Simulation summary

According to r2SCAN+U, Cu20O8(AsO4)7(SO4) [P1] has a shear modulus of 42 GPa and a Young's modulus of 108 GPa.
According to r2SCAN, YTaB4 [P6/mmm] has a shear modulus of 226 GPa and a Young's modulus of 512 GPa.
According to r2SCAN, Nb8Ni2PdSb4 [I-42m] has a shear modulus of 69 GPa and a Young's modulus of 180 GPa.
At the r2SCAN+rVV10 level, Sr2SiTe2S2 [P21/m] shows a shear modulus of 21 GPa and a Young's modulus of 52 GPa.
At the r2SCAN level, Y6Co2In [Immm] shows a shear modulus of 30 GPa and a Young's modulus of 77 GPa.
At the r2SCAN level, ZrOsP [Pnma] shows a shear modulus of 124 GPa and a Young's modulus of 317 GPa.
At the r2SCAN level, DyPd5Ge [P4/mmm] shows a shear modulus of 58 GPa and a Young's modulus of 155 GPa.
According to r2SCAN, LaAu2Ga2 [P4/nmm] has a shear modulus of 34 GPa and a Young's modulus of 92 GPa.
According to r2SCAN, Fe3NiSi [P213] has a shear modulus of 83 GPa and a Young's modulus of 217 GPa.
At the r2SCAN level, CuZnF5 [P21/c] shows a shear modulus of 22 GPa and a Young's modulus of 57 GPa.
According to r2SCAN, Mo3MnB4 [Pm] has a shear modulus of 186 GPa and a Young's modulus of 455 GPa.
At the r2SCAN+rVV10 level, Zr3Ge [P42/n] shows a shear modulus of 58 GPa and a Young's modulus of 150 GPa.
At the r2SCAN+rVV10 level, Cs2Ga2As2O [C2/m] shows a shear modulus of 23 GPa and a Young's modulus of 56 GPa.
According to r2SCAN+rVV10, Mg2HfN2 [P-3m1] has a shear modulus of 71 GPa and a Young's modulus of 180 GPa.
According to r2SCAN, VNi4Ge [C2/m] has a shear modulus of 75 GPa and a Young's modulus of 201 GPa.
At the r2SCAN+rVV10 level, Ge3AsTe6 [P21/m] shows a shear modulus of 14 GPa and a Young's modulus of 37 GPa.
According to r2SCAN+rVV10, PdAu [R-3m] has a shear modulus of 48 GPa and a Young's modulus of 131 GPa.
At the r2SCAN+rVV10 level, ScHf2Sb [I-4] shows a shear modulus of 53 GPa and a Young's modulus of 136 GPa.
At the r2SCAN level, Ag2CdSiSeS3 [P1] shows a shear modulus of 15 GPa and a Young's modulus of 41 GPa.
According to r2SCAN+rVV10, In3Te2Se2 [R-3m] has a shear modulus of 16 GPa and a Young's modulus of 43 GPa.
According to r2SCAN, La3Zn2 [P4/mbm] has a shear modulus of 11 GPa and a Young's modulus of 29 GPa.
According to r2SCAN+rVV10, BiInTe2 [R3m] has a shear modulus of 14 GPa and a Young's modulus of 36 GPa.
At the r2SCAN level, Ti7SiO16 [Pc] shows a shear modulus of 99 GPa and a Young's modulus of 260 GPa.
At the r2SCAN level, srilankite ZrTi2O6 shows a shear modulus of 88 GPa and a Young's modulus of 231 GPa.
At the r2SCAN level, CaRh3Ga2 [P6/mmm] shows a shear modulus of 66 GPa and a Young's modulus of 172 GPa.
At the PBEsol level, BaRh2Sn2 [I4/mmm] shows a shear modulus of 36 GPa and a Young's modulus of 93 GPa.
At the r2SCAN+U level, NiV3O8 [P1] shows a shear modulus of 62 GPa and a Young's modulus of 164 GPa.
At the r2SCAN+D4 level, ThCCl [C2/m] shows a shear modulus of 20 GPa and a Young's modulus of 51 GPa.
According to r2SCAN+rVV10, BaSb2F12 [P-1] has a shear modulus of 17 GPa and a Young's modulus of 43 GPa.
According to r2SCAN+rVV10, Tl2CdSiTe4 [I-42m] has a shear modulus of 13 GPa and a Young's modulus of 34 GPa.
At the r2SCAN level, Dy2InSi2 [Pbam] shows a shear modulus of 47 GPa and a Young's modulus of 118 GPa.
At the r2SCAN level, Na3OBr [Pm-3m] shows a shear modulus of 25 GPa and a Young's modulus of 62 GPa.